Calculated properties

Task: estimate the r2SCAN result for Mg2B (R3m) (remark: metallic, and in good metals electrons carry most of the heat).
Answer: bulk over shear modulus 1.60, longitudinal sound speed 7.76 km/s, transverse sound speed 4.53 km/s, mean sound speed 5.02 km/s, Debye temperature 596 K and minimum lattice thermal conductivity 1.5 W/(m K)

Task: estimate the r2SCAN+rVV10 result for KSn2P2 (R-3m).
Answer: permittivity at 633 nm (ε1) 12 and permittivity at 633 nm (ε2) 4.6

Task: estimate the r2SCAN result for Sr2Zn3InGe4 (P-4m2).
Answer: permittivity at 633 nm (ε1) 7.2 and permittivity at 633 nm (ε2) 24

Q: What does HSE06 give for KV(SO4)2 (R-3)?
A: The calculated band gap is 3.36 eV.

Q: What does r2SCAN give for tetragonal NbMn4P2 (P4_2/mnm, tetragonal)?
A: The reflectance (450 nm) is 53 %, the reflectance (550 nm) is 52 %, the reflectance (633 nm) is 54 % and the reflectance (650 nm) is 54 %.

Q: What does r2SCAN give for triclinic KCu7S4 (P1, triclinic)?
A: The field gradient Vzz (K) is 0.96 ×10²¹ V/m², the field gradient's asymmetry (K) is 0.46, the quadrupole coupling size (K) is 1.40 MHz and the highest NQR line (K) is 0.724 MHz.

Q: What does r2SCAN+rVV10 give for tetragonal ordered CdSe0.5S0.5 (I-42d, tetragonal)?
A: The electron density of states mass is 0.12 m_e, the effective density of conduction states at 300 K is 1.1e+18 per cm³, the distance to the next conduction band is 2.23 eV, the hole mass is 0.82 m_e, the hole density of states mass is 1.5 m_e and the effective density of valence states at 300 K is 4.7e+19 per cm³.

Task: estimate the r2SCAN result for monoclinic ordered In0.2Ga0.4Al0.4 (C2/m, monoclinic).
Answer: width of hyperbolic range 0.00 eV and mean interband ε2 from 800 to 2500 nm 64

Q: What does r2SCAN+rVV10 give for rhombohedral K2TlRhBr6 (R-3, rhombohedral)?
A: The field gradient Vzz (Rh) is -0.81 ×10²¹ V/m², the field gradient's asymmetry (Rh) is 0.00, the field gradient Vzz (Br) is 39.0 ×10²¹ V/m², the field gradient's asymmetry (Br) is 0.01, the quadrupole coupling size (Br) is 291 MHz and the highest NQR line (Br) is 146 MHz.

Q: What does r2SCAN give for orthorhombic La2Sc2O5 (Imma, orthorhombic)?
A: The permittivity at 633 nm (ε1) is 4.7 and the permittivity at 633 nm (ε2) is 2.9.

Task: estimate the r2SCAN+U result for orthorhombic SnVF5 (Immm, orthorhombic).
Answer: sizes of spin moments (with spin-orbit coupling, V) 1.52 μB

Task: estimate the r2SCAN result for trigonal LuSc2N3 (P-3m1, trigonal).
Answer: energy of formation -2.12 eV per atom

Q: What does r2SCAN give for Sc4IrCu3 (R-3m)?
A: The elastic constant (C11) is 177 GPa, the elastic constant (C12) is 82.5 GPa, the elastic constant (C13) is 76.5 GPa, the elastic constant (C33) is 182 GPa, the elastic constant (C44) is 42.8 GPa and the elastic constant (C14) is -7.2 GPa.

Q: What does r2SCAN give for CaMg2Au3 (P4/mmm) (remark: metallic, and in good metals electrons carry most of the heat)?
A: The bulk over shear modulus is 2.44, the longitudinal sound speed is 3.51 km/s, the transverse sound speed is 1.81 km/s, the mean sound speed is 2.02 km/s, the Debye temperature is 224 K and the minimum lattice thermal conductivity is 0.55 W/(m K).

Task: estimate the r2SCAN result for orthorhombic Mg4AuSn (Pnma, orthorhombic).
Answer: mean Bader charge (Mg) 1.49 e, mean Bader charge (Au) -3.51 e and mean Bader charge (Sn) -2.45 e

Q: What does r2SCAN give for trigonal Tl2Zr(AsO4)2 (P-3, trigonal)?
A: The volume is 18.0 Å³ per atom.